Computed values

Q: What does PET-OMat-S (machine-learned potential) give for Co3NiB2 (Fmm2)?
A: The Voigt–Reuss–Hill shear modulus is 111.9 GPa, the E_VRH is 293.7 GPa and the highest phonon frequency at q = 0 for the cell used in the calculation is 510.0 cm-1.

Task: estimate the PBEsol result for the (11-20) AuAg surface (R-3m) (7.2 Å thin film).
Answer: N(E) within ~0.2 eV of EF 0.305 states/eV per atom